Calculated properties

PET-OMat-S (machine-learned potential) gives FeZr<sub>2</sub>Hf<sub>4</sub>As<sub>2</sub> (Amm2) a volume per atom of 19.0 Å^3/atom.